{"formula": "(110) surface of molybdenum with a 2×1 superstructure of oxygen in threefold hollows at half-monolayer coverage", "case": "Cl atom (in Cl4Ta; bonded to Ta, and to 2 Mo of the surface) of reacted TaCl5 (split into Cl4Ta (on Mo and O) and Cl (on Mo)), surface coverage 0.89 nm⁻²", "xc": "r2SCAN+rVV10", "remark": "other products may be lower", "bond length Cl-Ta [Å]": 2.55, "shortest bond length Cl-Mo (to the surface) [Å]": 2.55, "longest bond length Cl-Mo (to the surface) [Å]": 2.87, "height above the adsorbate-free surface's top heavy atom [Å]": 1.2}
{"formula": "monoclinic HfO2(-111) hydroxylated to 2.3 bridged and 2.3 terminal OH groups/nm²", "case": "Cl atom (in Cl4Ta; bonded to Ta; one of 2 alike) of the adsorbed product of the step O-H* + TaCl5 → O-TaCl4* + HCl, surface coverage 0.76 nm⁻²", "xc": "r2SCAN+rVV10", "remark": "the product may have lower forms", "bond length Cl-Ta [Å]": 2.32, "height above the adsorbate-free surface's top heavy atom [Å]": 3.2}
{"formula": "Al2O3 (amorphous, 7.2 surface OH per nm²)", "case": "Cl atom (bonded to Ta; accepting an H bond from O; one of 4 alike) of intact adsorbed TaCl5, surface coverage 0.90 nm⁻²", "xc": "r2SCAN+rVV10", "remark": "one small patch, and a learned potential made the glass; the surface is metastable, as it has a lower form; a bond of the surface opens", "bond length Cl-Ta [Å]": 2.49, "hydrogen-bond length from H to its acceptor (accepted from O) [Å]": 1.96, "height above the adsorbate-free surface's top heavy atom [Å]": 0.3}